Computed values

Crystal	Symmetry	Functional	ρ_calc [g/cm^3]	Energy above the convex hull of competing phases [meV per atom]	Cohesive energy [eV per atom]	DOS at E_F [per eV per atom]
orthorhombic CoRhGa6	Cmmm	DFT (r2SCAN)	7.38	10	3.71	0.26
monoclinic Ti2Mo2C3	C2/m	DFT (r2SCAN)	6.78	35	6.83	0.35